Relaxed structures from a DFT study of the reaction O-Ni(C5H5)* + H2O + H2O → O-Ni(OH)* + CpH + H2O (co-reactant's ligand exchange; following O-H* + NiCp2 → O-Ni(C5H5)* + CpH; the grafted Ni is bonded to one O of the surface) on α-cristobalite SiO2(101) with 4.9 single silanols per nm²

They can include metastable forms and reference structures, such as a clean host or a free molecule. Learned potentials proposed many of the starting structures, and made any amorphous part.

A slab (C5H24NiO66Si32, net moment 2 μB), relaxed in r2SCAN+rVV10 with the first 40 atoms held:
128
Lattice="12.8567 0 0 -2.0524 12.6918 0 0 0 25" pbc="T T F"
H 7.08 2.814 6
H 3.353 5.987 6
H -0.375 9.16 6
H 8.755 12.333 6
H 1.73 0.184 6.474
H 10.859 3.357 6.474
H 7.132 6.53 6.474
H 3.405 9.703 6.474
O 5.86 1.102 7.332
O 2.133 4.275 7.332
O 11.262 7.448 7.332
O 7.535 10.621 7.332
Si 6.589 2.542 7.355
Si 2.862 5.715 7.355
Si -0.866 8.888 7.355
Si 8.264 12.061 7.355
Si 2.254 0.294 7.843
O 9.266 0.518 7.774
Si 11.383 3.467 7.843
O 5.539 3.691 7.774
Si 7.656 6.64 7.843
O 1.812 6.864 7.774
Si 3.929 9.813 7.843
O 10.942 10.037 7.774
O 0 2.816 7.898
O 9.129 5.989 7.898
O 5.402 9.162 7.898
O 1.675 12.335 7.898
Si 5.232 0.017 8.345
O 2.383 1.84 8.29
Si 1.505 3.19 8.345
O 11.512 5.013 8.29
Si 10.634 6.363 8.345
O 7.785 8.186 8.29
Si 6.907 9.536 8.345
O 4.058 11.358 8.29
O 7.806 2.577 8.414
O 4.078 5.75 8.414
O 0.351 8.923 8.414
O 9.48 12.096 8.414
Si 10.778 11.239 8.849
Si 9.105 1.718 8.856
O 10.408 2.673 8.864
Si 5.377 4.896 8.863
O 6.684 5.844 8.864
Si 1.644 8.067 8.851
O 2.956 9.011 8.867
O -0.774 12.192 8.864
O 5.271 0.629 9.833
O 1.545 3.823 9.827
O 10.651 6.992 9.829
O 6.975 10.154 9.828
O 10.56 10.671 10.342
O 8.911 1.152 10.357
O 5.183 4.389 10.391
O 1.379 7.526 10.351
O 0.096 2.122 11.208
O 9.226 5.296 11.247
O 5.501 8.48 11.222
Si 4.636 0.351 11.286
Si 0.876 3.54 11.262
Si 9.995 6.725 11.273
Si 6.302 9.897 11.265
O 1.777 11.635 11.261
O 3.612 1.564 11.607
O -0.151 4.733 11.611
O 8.97 7.915 11.633
O 5.277 11.1 11.561
Si 9.373 1.325 11.9
Si 5.629 4.564 11.942
Si 1.891 7.676 11.876
Si 11.061 10.855 11.869
O 3.37 7.045 11.978
O -0.324 10.224 12.046
O 10.866 0.748 12.121
O 7.109 3.973 12.178
O 9.453 2.886 12.32
Si 4.872 7.5 12.346
O -1.665 12.416 12.278
O 5.792 0.355 12.408
Si 12.413 1.104 12.357
O 2.029 3.531 12.398
Si 8.67 4.294 12.4
O 5.695 6.112 12.429
O 11.167 6.733 12.388
O 2.025 9.217 12.357
O 7.436 9.875 12.415
Si 1.204 10.613 12.385
Si 3.359 2.676 12.75
O 8.359 0.501 12.842
Si -0.384 5.858 12.754
O 0.891 6.85 12.845
Si 8.778 9.045 12.786
O 10.021 10.08 12.826
Si 5.052 12.147 12.791
O 4.602 3.706 12.861
O -0.224 1.819 13.813
O 4.934 8.285 13.782
H 4.921 9.264 13.783
O 1.333 11.352 13.83
O 8.889 5.001 13.854
O 4.818 11.31 14.128
H 3.286 0.974 14.179
H 0.681 1.775 14.152
O 3.047 1.912 14.16
H 9.801 5.034 14.174
O -0.728 5.124 14.168
O 8.642 8.351 14.242
H -0.449 4.205 14.256
H 8.498 7.399 14.256
H 1.934 10.981 14.498
H 6.503 2.252 14.591
C 6.6 1.716 15.524
H 4.56 8.192 15.48
H 8.76 1.191 15.578
Ni 4.33 12.257 15.678
C 7.79 1.164 16.049
O 2.984 10.681 16.044
H 3.509 9.826 16.168
H 4.499 1.683 16.281
C 5.529 1.39 16.411
O 4.361 8.505 16.389
H 5.224 8.668 16.78
H 2.453 10.785 16.839
C 7.465 0.487 17.262
C 6.073 0.654 17.496
H 6.106 12.65 17.898
H 5.522 0.263 18.34

A slab (C5H24NiO66Si32), relaxed in r2SCAN+rVV10 with the first 40 atoms held:
128
Lattice="12.8567 0 0 -2.0524 12.6918 0 0 0 25" pbc="T T F"
H 7.08 2.814 6
H 3.353 5.987 6
H -0.375 9.16 6
H 8.755 12.333 6
H 1.73 0.184 6.474
H 10.859 3.357 6.474
H 7.132 6.53 6.474
H 3.405 9.703 6.474
O 5.86 1.102 7.332
O 2.133 4.275 7.332
O 11.262 7.448 7.332
O 7.535 10.621 7.332
Si 6.589 2.542 7.355
Si 2.862 5.715 7.355
Si -0.866 8.888 7.355
Si 8.264 12.061 7.355
Si 2.254 0.294 7.843
O 9.266 0.518 7.774
Si 11.383 3.467 7.843
O 5.539 3.691 7.774
Si 7.656 6.64 7.843
O 1.812 6.864 7.774
Si 3.929 9.813 7.843
O 10.942 10.037 7.774
O 0 2.816 7.898
O 9.129 5.989 7.898
O 5.402 9.162 7.898
O 1.675 12.335 7.898
Si 5.232 0.017 8.345
O 2.383 1.84 8.29
Si 1.505 3.19 8.345
O 11.512 5.013 8.29
Si 10.634 6.363 8.345
O 7.785 8.186 8.29
Si 6.907 9.536 8.345
O 4.058 11.358 8.29
O 7.806 2.577 8.414
O 4.078 5.75 8.414
O 0.351 8.923 8.414
O 9.48 12.096 8.414
Si 9.109 1.722 8.848
Si 1.643 8.064 8.847
Si 10.777 11.239 8.845
O 10.409 2.679 8.862
Si 5.377 4.893 8.86
O 6.681 5.847 8.863
O 2.955 9.009 8.868
O -0.774 12.19 8.865
O 5.288 0.612 9.846
O 1.551 3.837 9.82
O 10.675 7.011 9.82
O 6.922 10.127 9.85
O 8.945 1.154 10.347
O 1.361 7.488 10.329
O 10.541 10.665 10.334
O 5.195 4.35 10.374
O 0.141 2.111 11.194
O 9.217 5.326 11.198
Si 4.66 0.332 11.307
Si 0.903 3.539 11.26
Si 10.017 6.73 11.256
O 5.487 8.497 11.341
Si 6.292 9.906 11.321
O 1.802 11.618 11.261
O 3.634 1.544 11.629
O -0.144 4.711 11.624
O 9.002 7.928 11.625
O 5.319 11.135 11.674
Si 1.897 7.635 11.843
Si 11.097 10.843 11.841
Si 9.432 1.373 11.874
Si 5.666 4.528 11.917
O 3.367 6.98 11.924
O -0.3 10.183 11.965
O 10.907 0.756 12.118
O 7.153 3.939 12.137
Si 12.465 1.093 12.341
O 9.553 2.941 12.257
O 2.056 9.179 12.294
O -1.622 12.4 12.251
O 2.065 3.54 12.383
Si 8.702 4.307 12.356
O 5.743 6.082 12.364
O 11.173 6.718 12.385
Si 4.849 7.427 12.378
O 7.479 9.889 12.43
Si 1.22 10.569 12.355
O 5.789 0.329 12.461
O 8.38 0.63 12.828
Si 3.384 2.676 12.756
O 4.642 3.689 12.849
Si -0.377 5.844 12.756
O 0.899 6.834 12.836
Si 8.823 9.063 12.759
O 10.072 10.079 12.832
Si 5.114 12.239 12.862
O -0.162 1.789 13.802
O 8.929 5.026 13.808
O 1.323 11.235 13.826
O 4.842 8.047 13.883
H 0.744 1.747 14.141
H 9.836 4.993 14.146
O 3.025 1.959 14.176
O -0.736 5.133 14.177
H 8.673 7.384 14.238
O 8.663 8.351 14.226
H 4.084 8.588 14.205
H 3.379 1.071 14.309
H -0.404 4.239 14.314
O 5.034 11.564 14.302
H 1.927 10.758 14.438
H 10.638 0.526 14.792
H 5.909 9.033 14.842
H 3.971 10.603 14.815
O 3.286 9.896 15.088
H 7.383 9.112 15.247
O 6.506 9.467 15.491
C 10.059 0.202 15.641
H 8.261 1.523 15.561
Ni 6.462 11.43 15.562
H 3.361 9.798 16.041
C 8.804 0.734 16.06
H 9.168 11.17 16.432
C 8.31 11.823 16.505
C 8.385 0.058 17.251
C 7.276 11.74 17.507
H 7.481 0.253 17.806
H 7.222 10.999 18.29

A slab (C5H24NiO66Si32, net moment 2 μB), relaxed in r2SCAN+rVV10 with the first 40 atoms held:
128
Lattice="12.8567 0 0 -2.0524 12.6918 0 0 0 25" pbc="T T F"
H 7.08 2.814 6
H 3.353 5.987 6
H -0.375 9.16 6
H 8.755 12.333 6
H 1.73 0.184 6.474
H 10.859 3.357 6.474
H 7.132 6.53 6.474
H 3.405 9.703 6.474
O 5.86 1.102 7.332
O 2.133 4.275 7.332
O 11.262 7.448 7.332
O 7.535 10.621 7.332
Si 6.589 2.542 7.355
Si 2.862 5.715 7.355
Si -0.866 8.888 7.355
Si 8.264 12.061 7.355
Si 2.254 0.294 7.843
O 9.266 0.518 7.774
Si 11.383 3.467 7.843
O 5.539 3.691 7.774
Si 7.656 6.64 7.843
O 1.812 6.864 7.774
Si 3.929 9.813 7.843
O 10.942 10.037 7.774
O 0 2.816 7.898
O 9.129 5.989 7.898
O 5.402 9.162 7.898
O 1.675 12.335 7.898
Si 5.232 0.017 8.345
O 2.383 1.84 8.29
Si 1.505 3.19 8.345
O 11.512 5.013 8.29
Si 10.634 6.363 8.345
O 7.785 8.186 8.29
Si 6.907 9.536 8.345
O 4.058 11.358 8.29
O 7.806 2.577 8.414
O 4.078 5.75 8.414
O 0.351 8.923 8.414
O 9.48 12.096 8.414
Si 9.109 1.722 8.848
Si 1.643 8.064 8.847
Si 10.777 11.239 8.846
O 10.408 2.679 8.862
Si 5.377 4.893 8.859
O 6.681 5.847 8.863
O 2.954 9.01 8.868
O -0.774 12.19 8.865
O 5.286 0.613 9.846
O 1.55 3.84 9.819
O 10.675 7.011 9.819
O 6.922 10.125 9.852
O 8.947 1.154 10.347
O 1.363 7.488 10.329
O 10.542 10.664 10.334
O 5.196 4.347 10.372
O 0.137 2.117 11.191
O 9.209 5.333 11.199
Si 4.653 0.337 11.306
Si 0.9 3.545 11.258
Si 10.012 6.737 11.255
O 5.48 8.504 11.347
Si 6.289 9.91 11.323
O 1.795 11.624 11.263
O 3.629 1.551 11.625
O -0.147 4.718 11.62
O 9 7.938 11.618
O 5.318 11.144 11.668
Si 1.897 7.637 11.843
Si 11.093 10.845 11.843
Si 9.432 1.379 11.874
Si 5.665 4.528 11.915
O 3.366 6.982 11.93
O -0.305 10.185 11.972
O 10.907 0.761 12.123
O 7.151 3.938 12.139
O -1.624 12.403 12.247
Si 12.466 1.098 12.339
O 9.553 2.947 12.253
O 2.054 9.183 12.29
O 2.06 3.546 12.383
Si 8.7 4.311 12.356
O 5.746 6.084 12.356
O 11.167 6.723 12.384
Si 4.849 7.427 12.382
O 7.473 9.894 12.437
Si 1.217 10.571 12.356
O 5.784 0.337 12.459
O 8.378 0.637 12.827
Si 3.38 2.682 12.753
O 4.639 3.693 12.848
Si -0.381 5.85 12.754
O 0.894 6.84 12.835
Si 8.819 9.064 12.762
O 10.064 10.087 12.833
Si 5.108 12.248 12.857
O -0.154 1.793 13.799
O 8.929 5.027 13.809
O 1.325 11.235 13.829
O 4.849 8.033 13.891
H 0.754 1.754 14.133
H 9.836 4.994 14.144
O 3.018 1.963 14.172
O -0.742 5.137 14.174
H 8.681 7.374 14.225
O 8.668 8.341 14.223
H 4.098 8.586 14.211
H 3.379 1.079 14.31
H -0.402 4.246 14.315
O 5.047 11.567 14.294
H 1.933 10.758 14.436
H 10.711 0.581 14.791
H 3.986 10.595 14.803
H 5.929 9.003 14.879
O 3.298 9.894 15.078
H 7.385 9.092 15.33
O 6.504 9.456 15.533
Ni 6.516 11.489 15.543
C 10.141 0.259 15.647
H 8.425 1.68 15.667
H 3.377 9.791 16.031
C 8.943 0.85 16.121
H 9.261 11.193 16.38
C 8.408 11.846 16.49
C 8.504 0.097 17.243
C 7.399 11.752 17.481
H 7.604 0.273 17.813
H 7.327 10.994 18.246

A slab (C5H24NiO66Si32), relaxed in r2SCAN+rVV10 with the first 40 atoms held:
128
Lattice="12.8567 0 0 -2.0524 12.6918 0 0 0 25" pbc="T T F"
H 7.08 2.814 6
H 3.353 5.987 6
H -0.375 9.16 6
H 8.755 12.333 6
H 1.73 0.184 6.474
H 10.859 3.357 6.474
H 7.132 6.53 6.474
H 3.405 9.703 6.474
O 5.86 1.102 7.332
O 2.133 4.275 7.332
O 11.262 7.448 7.332
O 7.535 10.621 7.332
Si 6.589 2.542 7.355
Si 2.862 5.715 7.355
Si -0.866 8.888 7.355
Si 8.264 12.061 7.355
Si 2.254 0.294 7.843
O 9.266 0.518 7.774
Si 11.383 3.467 7.843
O 5.539 3.691 7.774
Si 7.656 6.64 7.843
O 1.812 6.864 7.774
Si 3.929 9.813 7.843
O 10.942 10.037 7.774
O 0 2.816 7.898
O 9.129 5.989 7.898
O 5.402 9.162 7.898
O 1.675 12.335 7.898
Si 5.232 0.017 8.345
O 2.383 1.84 8.29
Si 1.505 3.19 8.345
O 11.512 5.013 8.29
Si 10.634 6.363 8.345
O 7.785 8.186 8.29
Si 6.907 9.536 8.345
O 4.058 11.358 8.29
O 7.806 2.577 8.414
O 4.078 5.75 8.414
O 0.351 8.923 8.414
O 9.48 12.096 8.414
Si 9.11 1.721 8.848
Si 1.644 8.064 8.849
Si 10.776 11.237 8.845
O 10.408 2.681 8.861
Si 5.378 4.892 8.852
O 6.677 5.852 8.864
O 2.955 9.011 8.868
O -0.773 12.188 8.866
O 5.258 0.615 9.844
O 1.569 3.838 9.82
O 10.671 7.024 9.816
O 6.904 10.143 9.846
O 8.964 1.146 10.346
O 5.212 4.309 10.35
O 1.389 7.479 10.331
O 10.529 10.655 10.329
O 0.202 2.096 11.202
O 9.242 5.338 11.202
Si 4.682 0.376 11.334
Si 0.94 3.534 11.268
Si 10.041 6.742 11.266
Si 6.327 9.966 11.343
O 5.524 8.558 11.425
O 1.897 11.63 11.403
O -0.126 4.694 11.627
O 3.641 1.57 11.667
O 9.022 7.925 11.672
O 5.358 11.184 11.729
Si 1.938 7.627 11.842
Si -1.709 10.815 11.815
Si 9.498 1.378 11.857
Si 5.717 4.502 11.876
O 3.415 6.967 11.915
O -0.253 10.14 11.855
O 10.966 0.743 12.086
O 7.2 3.905 12.1
O 9.629 2.95 12.217
O -1.563 12.37 12.223
Si 12.526 1.061 12.333
Si 8.745 4.292 12.34
O 5.81 6.07 12.271
Si 4.903 7.401 12.35
O 2.089 9.163 12.299
O 5.87 0.467 12.421
O 2.093 3.559 12.401
O 11.216 6.722 12.376
O 7.555 9.972 12.401
Si 1.224 10.535 12.398
O 8.463 0.661 12.847
Si 3.419 2.713 12.795
O 4.69 3.72 12.845
Si -0.342 5.837 12.751
O 0.951 6.805 12.833
Si 8.858 9.098 12.77
O 10.15 10.055 12.84
Si 5.147 12.331 12.874
O -0.112 1.731 13.806
O 8.948 4.979 13.809
O 4.905 7.988 13.883
O 1.073 11.054 13.905
H 9.855 4.958 14.147
H 0.786 1.667 14.163
O 3.1 2.07 14.245
O -0.709 5.138 14.178
H -0.355 4.254 14.331
H 8.672 7.491 14.324
O 8.594 8.449 14.253
O 4.934 11.756 14.344
H 1.708 11.638 14.37
H 4.488 7.437 14.55
H 3.734 1.426 14.62
H 5.725 9.312 14.8
H 10.615 0.61 14.883
H 3.6 12.399 14.96
H 7.223 9.263 15.153
O 4.75 0.047 15.257
O 6.376 9.657 15.442
H 8.252 1.704 15.563
Ni 6.35 11.605 15.608
C 9.998 0.321 15.718
C 8.75 0.902 16.088
H 2.634 12.537 16.194
H 9.012 11.256 16.564
C 8.18 11.943 16.605
C 8.27 0.257 17.275
C 7.115 11.911 17.577
H 7.361 0.497 17.804
H 7.014 11.187 18.37

A slab (C5H24NiO66Si32), relaxed in r2SCAN+rVV10 with the first 40 atoms held:
128
Lattice="12.8567 0 0 -2.0524 12.6918 0 0 0 25" pbc="T T F"
H 7.08 2.814 6
H 3.353 5.987 6
H -0.375 9.16 6
H 8.755 12.333 6
H 1.73 0.184 6.474
H 10.859 3.357 6.474
H 7.132 6.53 6.474
H 3.405 9.703 6.474
O 5.86 1.102 7.332
O 2.133 4.275 7.332
O 11.262 7.448 7.332
O 7.535 10.621 7.332
Si 6.589 2.542 7.355
Si 2.862 5.715 7.355
Si -0.866 8.888 7.355
Si 8.264 12.061 7.355
Si 2.254 0.294 7.843
O 9.266 0.518 7.774
Si 11.383 3.467 7.843
O 5.539 3.691 7.774
Si 7.656 6.64 7.843
O 1.812 6.864 7.774
Si 3.929 9.813 7.843
O 10.942 10.037 7.774
O 0 2.816 7.898
O 9.129 5.989 7.898
O 5.402 9.162 7.898
O 1.675 12.335 7.898
Si 5.232 0.017 8.345
O 2.383 1.84 8.29
Si 1.505 3.19 8.345
O 11.512 5.013 8.29
Si 10.634 6.363 8.345
O 7.785 8.186 8.29
Si 6.907 9.536 8.345
O 4.058 11.358 8.29
O 7.806 2.577 8.414
O 4.078 5.75 8.414
O 0.351 8.923 8.414
O 9.48 12.096 8.414
Si 1.641 8.064 8.842
Si 10.775 11.239 8.84
Si 9.11 1.719 8.854
O 10.409 2.678 8.862
Si 5.379 4.896 8.862
O 6.683 5.849 8.862
O 2.952 9.012 8.871
O -0.772 12.185 8.868
O 1.562 3.831 9.823
O 10.68 7.011 9.82
O 6.952 10.167 9.831
O 5.231 0.583 9.857
O 1.35 7.48 10.319
O 10.527 10.643 10.318
O 8.959 1.147 10.354
O 5.214 4.381 10.388
O 0.254 2.047 11.216
O 9.329 5.249 11.205
O 5.552 8.462 11.221
Si 0.958 3.504 11.278
Si 10.068 6.685 11.268
Si 6.329 9.889 11.292
Si 4.702 0.37 11.37
O 1.867 11.638 11.486
O 3.686 1.573 11.717
O -0.131 4.64 11.652
O 9.013 7.836 11.672
O 5.312 11.061 11.696
O 3.424 6.957 11.816
Si 1.939 7.579 11.813
Si -1.739 10.778 11.811
Si 9.489 1.312 11.878
Si 5.713 4.553 11.925
O -0.276 10.091 11.869
O 10.986 0.727 12.067
O 7.201 3.962 12.112
Si 12.541 1.031 12.346
O 9.563 2.87 12.311
Si 4.892 7.439 12.285
O 2.089 9.12 12.306
O -1.568 12.319 12.254
O 5.927 0.409 12.407
O 2.117 3.56 12.397
Si 8.758 4.264 12.367
O 5.79 6.109 12.398
O 11.25 6.708 12.371
O 7.517 9.852 12.397
Si 1.208 10.48 12.377
O 8.504 0.488 12.835
Si 3.437 2.724 12.839
Si -0.328 5.801 12.76
O 0.978 6.759 12.822
Si 8.841 9.011 12.766
O 10.12 9.997 12.815
O 4.703 3.734 12.873
Si 5.153 12.197 12.869
O 4.796 8.202 13.738
H 4.208 8.971 13.726
O -0.104 1.694 13.82
O 8.973 4.999 13.811
O 1.153 10.991 13.931
H 0.801 1.678 14.167
H 9.869 4.951 14.172
O -0.704 5.147 14.202
O 3.094 2.103 14.282
H 8.653 7.396 14.303
O 8.649 8.36 14.255
O 4.92 11.549 14.298
H -0.304 4.3 14.423
H 0.731 10.394 14.555
H 3.758 1.498 14.709
H 5.855 9.073 14.903
H 2.081 12.217 14.948
H 10.559 0.507 15.09
H 3.516 12.651 15.084
O 4.668 0.233 15.342
H 7.338 9.194 15.266
H 8.115 1.574 15.462
O 6.456 9.511 15.536
Ni 6.262 11.474 15.643
C 9.857 0.239 15.864
C 8.567 0.804 16.071
C 7.959 11.905 16.824
H 8.805 11.24 16.911
C 7.968 0.195 17.223
H 6.989 0.42 17.617
C 6.798 11.892 17.676
H 6.624 11.202 18.486

A slab (C5H24NiO66Si32, net moment 2 μB), relaxed in r2SCAN+rVV10 with the first 40 atoms held:
128
Lattice="12.8567 0 0 -2.0524 12.6918 0 0 0 25" pbc="T T F"
H 7.08 2.814 6
H 3.353 5.987 6
H -0.375 9.16 6
H 8.755 12.333 6
H 1.73 0.184 6.474
H 10.859 3.357 6.474
H 7.132 6.53 6.474
H 3.405 9.703 6.474
O 5.86 1.102 7.332
O 2.133 4.275 7.332
O 11.262 7.448 7.332
O 7.535 10.621 7.332
Si 6.589 2.542 7.355
Si 2.862 5.715 7.355
Si -0.866 8.888 7.355
Si 8.264 12.061 7.355
Si 2.254 0.294 7.843
O 9.266 0.518 7.774
Si 11.383 3.467 7.843
O 5.539 3.691 7.774
Si 7.656 6.64 7.843
O 1.812 6.864 7.774
Si 3.929 9.813 7.843
O 10.942 10.037 7.774
O 0 2.816 7.898
O 9.129 5.989 7.898
O 5.402 9.162 7.898
O 1.675 12.335 7.898
Si 5.232 0.017 8.345
O 2.383 1.84 8.29
Si 1.505 3.19 8.345
O 11.512 5.013 8.29
Si 10.634 6.363 8.345
O 7.785 8.186 8.29
Si 6.907 9.536 8.345
O 4.058 11.358 8.29
O 7.806 2.577 8.414
O 4.078 5.75 8.414
O 0.351 8.923 8.414
O 9.48 12.096 8.414
Si 1.642 8.064 8.843
Si 10.775 11.239 8.84
Si 9.11 1.719 8.855
O 10.409 2.678 8.862
Si 5.379 4.896 8.863
O 6.683 5.848 8.862
O 2.952 9.013 8.87
O -0.772 12.185 8.868
O 1.557 3.832 9.823
O 10.679 7.01 9.82
O 6.958 10.165 9.831
O 5.229 0.585 9.857
O 1.356 7.478 10.32
O 10.525 10.644 10.318
O 8.958 1.149 10.356
O 5.211 4.386 10.389
O 0.237 2.059 11.219
O 9.319 5.255 11.208
O 5.537 8.469 11.213
Si 0.947 3.513 11.277
Si 10.059 6.691 11.267
Si 6.323 9.89 11.287
Si 4.69 0.377 11.366
O 1.844 11.652 11.478
O -0.137 4.656 11.646
O 3.682 1.587 11.712
O 9.005 7.847 11.659
O 5.307 11.07 11.672
O 3.419 6.966 11.84
Si 1.935 7.589 11.817
Si 11.106 10.785 11.814
Si 9.478 1.316 11.883
Si 5.705 4.562 11.928
O -0.289 10.097 11.883
O 10.974 0.734 12.081
O 7.191 3.969 12.119
O 9.549 2.874 12.315
Si 4.89 7.452 12.293
O 2.081 9.134 12.295
O -1.578 12.328 12.25
O 5.911 0.406 12.41
Si 12.531 1.039 12.35
O 2.105 3.569 12.396
Si 8.748 4.27 12.371
O 5.786 6.119 12.399
O 11.237 6.716 12.374
O 7.5 9.849 12.404
Si 1.198 10.49 12.376
O 8.489 0.489 12.835
Si 3.427 2.735 12.835
Si -0.336 5.813 12.758
O 0.966 6.775 12.824
Si 8.831 9.011 12.765
O 10.1 10.01 12.815
O 4.691 3.747 12.876
Si 5.141 12.191 12.857
O 4.824 8.221 13.742
H 4.324 9.052 13.723
O -0.105 1.699 13.825
O 8.966 5.007 13.815
O 1.158 11.004 13.93
H 0.803 1.688 14.164
H 9.864 4.962 14.172
O -0.711 5.153 14.198
O 8.659 8.345 14.248
O 3.079 2.109 14.276
H 8.65 7.38 14.283
O 4.928 11.513 14.273
H -0.306 4.307 14.419
H 0.755 10.4 14.56
H 3.743 1.508 14.708
H 2.092 12.225 14.935
H 5.906 9.024 14.965
H 5.567 0.002 15.088
H 10.568 0.515 15.069
O 4.66 0.246 15.345
H 7.373 9.183 15.354
H 8.21 1.732 15.512
O 6.483 9.493 15.596
Ni 6.243 11.528 15.668
C 9.872 0.282 15.862
C 8.633 0.936 16.106
C 7.984 11.958 16.844
H 8.822 11.281 16.919
C 8.018 0.303 17.214
H 7.045 0.538 17.617
C 6.834 11.959 17.673
H 6.637 11.283 18.49

A slab (C5H24NiO66Si32, net moment 2 μB), relaxed in r2SCAN+rVV10 with the first 40 atoms held:
128
Lattice="12.8567 0 0 -2.0524 12.6918 0 0 0 25" pbc="T T F"
H 7.08 2.814 6
H 3.353 5.987 6
H -0.375 9.16 6
H 8.755 12.333 6
H 1.73 0.184 6.474
H 10.859 3.357 6.474
H 7.132 6.53 6.474
H 3.405 9.703 6.474
O 5.86 1.102 7.332
O 2.133 4.275 7.332
O 11.262 7.448 7.332
O 7.535 10.621 7.332
Si 6.589 2.542 7.355
Si 2.862 5.715 7.355
Si -0.866 8.888 7.355
Si 8.264 12.061 7.355
Si 2.254 0.294 7.843
O 9.266 0.518 7.774
Si 11.383 3.467 7.843
O 5.539 3.691 7.774
Si 7.656 6.64 7.843
O 1.812 6.864 7.774
Si 3.929 9.813 7.843
O 10.942 10.037 7.774
O 0 2.816 7.898
O 9.129 5.989 7.898
O 5.402 9.162 7.898
O 1.675 12.335 7.898
Si 5.232 0.017 8.345
O 2.383 1.84 8.29
Si 1.505 3.19 8.345
O 11.512 5.013 8.29
Si 10.634 6.363 8.345
O 7.785 8.186 8.29
Si 6.907 9.536 8.345
O 4.058 11.358 8.29
O 7.806 2.577 8.414
O 4.078 5.75 8.414
O 0.351 8.923 8.414
O 9.48 12.096 8.414
Si 9.107 1.721 8.849
Si 10.775 11.238 8.847
O 10.409 2.676 8.864
Si 5.377 4.894 8.862
O 6.683 5.844 8.864
Si 1.644 8.067 8.854
O 2.957 9.01 8.866
O -0.774 12.188 8.866
O 5.293 0.603 9.849
O 1.543 3.823 9.827
O 10.669 6.999 9.823
O 6.959 10.147 9.836
O 8.921 1.152 10.347
O 10.522 10.669 10.334
O 5.181 4.372 10.384
O 1.379 7.534 10.356
O 0.121 2.095 11.2
O 9.233 5.29 11.212
O 5.508 8.456 11.235
O 1.782 11.59 11.229
Si 4.643 0.303 11.296
Si 0.892 3.521 11.266
Si 10.007 6.713 11.259
Si 6.304 9.874 11.28
O 3.624 1.519 11.616
O -0.145 4.702 11.63
O 8.975 7.9 11.611
O 5.287 11.073 11.622
Si 9.396 1.342 11.88
Si 5.638 4.529 11.934
Si 1.891 7.67 11.884
Si 11.052 10.827 11.852
O 3.371 7.038 11.971
O -0.338 10.175 11.965
O 10.878 0.74 12.11
O 7.128 3.951 12.142
O 9.493 2.9 12.3
O -1.667 12.382 12.282
Si 12.432 1.085 12.35
O 2.054 3.506 12.389
Si 8.682 4.293 12.372
O 5.699 6.075 12.423
O 11.17 6.714 12.381
Si 4.878 7.461 12.352
O 2.013 9.208 12.387
O 7.448 9.853 12.426
Si 1.17 10.595 12.36
O 5.767 0.268 12.46
O 8.359 0.544 12.816
Si 3.373 2.639 12.755
Si -0.382 5.84 12.758
O 0.893 6.83 12.843
Si 8.787 9.011 12.778
O 10.026 10.051 12.829
Si 5.088 12.16 12.822
O 4.622 3.664 12.852
O -0.213 1.798 13.805
O 8.898 5.015 13.821
O 4.956 8.224 13.798
H 4.801 9.182 13.761
O 1.205 11.384 13.775
H 9.809 5.033 14.148
H 3.225 0.928 14.157
H 0.68 1.739 14.17
O 3.05 1.88 14.162
O -0.743 5.126 14.178
H 8.536 7.332 14.22
O 8.648 8.29 14.221
O 4.996 11.389 14.223
H -0.439 4.219 14.297
H 8.787 11.977 14.292
H 1.765 11.067 14.519
H 3.703 11.225 15.129
H 9.259 1.201 15.301
C 8.315 11.964 15.262
Ni 6.361 11.138 15.567
H 5.402 8.727 15.67
O 2.968 10.886 15.727
C 9.537 0.284 15.795
H 8.923 9.97 16.078
C 8.383 10.894 16.209
O 5.312 9.476 16.282
H 4.364 9.71 16.25
H 2.822 11.567 16.39
C 7.011 12.528 17.064
C 7.595 11.258 17.327
H 8.396 0.376 17.719
H 7.397 10.64 18.189
